Simulation summary

compound  space group  case  method  WF [eV]
CuAl6 (100)  C2/m  13.3 Å film  PBE  4.3